DFT results

We ran HSE06 with spin–orbit coupling on lanthanum platinum oxide (La2PtO4) [Cmce] and found that its intrinsic carrier density at 900 K is 6.4e+15 cm⁻³.